First-principles data

With HISS, we obtain for a •N≡Ga3 dangling bond with the N replaced by Se, near the interface of SiO₂ on polar-face GaN (1.1 Å into the GaN from interface 2, the N face, (000-1), of GaN against SiO2) (remark: one site in one model; not checked against measurements) a passivation reaction energy (negative if exothermic) exchanging atoms with trigonal Se and N2 molecules (Fermi level at mid-gap of GaN) of -0.72 eV.